{"compound": "dissociative attachment process e + SnOI → I⁻ + SnO in the gas phase", "method": "r2SCAN-D4//ωB97X-D3(BJ)", "remark": "not checked against measurements", "thermochemical threshold at 0 K [eV]": -2.03}